crystal  space group  theory  remark  result
CsCuAm2Se4  Cmcm  r2SCAN+rVV10  -  product of resistivity and electron mean free path along the least favourable axis 99.7 ×10⁻¹⁶ Ω m²; degree of transport spin polarisation 100 %
Sr2FeWO6 (SFWO)  P-1  HSE  -  computed bandgap energy 2.05 eV
Cs3Pm2YS6  C2/m  r2SCAN+rVV10  -  effective mass of electrons 0.50 mₑ
Mn3Pt  P6_3/mmc  r²SCAN  metallic, and in good metals electrons carry most of the heat  B/G 1.82; speed of longitudinal sound waves 4.50 km/s; S-wave velocity VS 2.53 km/s; average acoustic velocity 2.82 km/s; Debye temperature 344 K; minimum lattice thermal conductivity 0.89 W/m-K